Formula  Space group  Functional  Result
rhombohedral TaNCl  R-3m, rhombohedral  r2SCAN+rVV10  barrier to sliding 1.10 meV/Å²; barrier to sliding, at the harder gap if there are two 1.10 meV/Å²
tetragonal Ta3Se  P4/nmm, tetragonal  r2SCAN+rVV10  barrier to sliding 7.53 meV/Å²; barrier to sliding, at the harder gap if there are two 7.53 meV/Å²
monoclinic vanadium(IV) telluride  -  r2SCAN+rVV10  barrier to sliding 4.18 meV/Å²; barrier to sliding, at the harder gap if there are two 4.18 meV/Å²
SiTe2  P63mc  r2SCAN+rVV10  barrier to sliding 1.39 meV/Å²; barrier to sliding, at the harder gap if there are two 1.39 meV/Å²
SnSi2O6  P-1  r2SCAN+rVV10  barrier to sliding 4.03 meV/Å²; barrier to sliding, at the harder gap if there are two 4.03 meV/Å²
GaTeBr  P3m1  r2SCAN+D4  barrier to sliding 0.99 meV/Å²
Cu5Al5SiO12  Pm  r2SCAN+U+rVV10  barrier to sliding 1.99 meV/Å²; barrier to sliding, at the harder gap if there are two 1.99 meV/Å²
O3-cobalt(IV) oxide  -  r2SCAN+U+rVV10  barrier to sliding 1.51 meV/Å²